Computed values

crystal; system; theory; remark; d_min(F_ads-Hf_surf) [Å]; d_min(Mo_ads-O_surf) [Å]; d_min(H···F) for O-H···F hydrogen bonds donated by the surface [Å]; largest change in d(Mo–F) from the free to the adsorbed molecule [Å]
MoF6 adsorbed on amorphous HfO2 with 6.7 OH per nm²; coverage 0.84 per nm², intact; r2SCAN+rVV10; "partly dissociated, with a bond stretched by over 18%; one small patch, and a learned potential made the glass; a bond of the surface opens"; 2.09; 1.73; 1.55; 0.409